First-principles data

Formula	Symmetry	Case	Functional	Remark	Shortest Y–Sb bond length, q = +2 [Å]	off-centre displacement of the Y atom at charge +2 [Å]	Shortest Y–Sb bond length, q = +1 [Å]	off-centre displacement of the Y atom at charge +1 [Å]	Shortest Y–Sb bond length, q = 0 [Å]	off-centre displacement of the Y atom at charge 0 [Å]
AlSb	F-43m	Y on Al's site	DD-RSH-CAM	this charge state isn't settled	3.00	1.21	2.93	0.81	2.91	1.96